Computed values

Q: What does HSE06 give for a (11-22) slab of CsF6Fe3O6Se2 (space group #164) (O-terminated, with half a plane of F, O, half a plane of Se, Fe, half a plane of F, F, O, O, CsFe and O beneath, from the bulk band edges)?
A: The ionization potential is 8.56 eV.

Q: What does r2SCAN with HSE06 band edges give for a fluorine-on-oxygen antisite defect in F2Ge2Ho3LiO8 (space group #15) (frac. coords [0.23, 0.41, 0.67], Wyckoff symbol 8f) (remark: 4f levels left out)?
A: The transition level above valence band (+1/-1) is 4.33 eV and the transition level below conduction band (+1/-1) is 1.85 eV.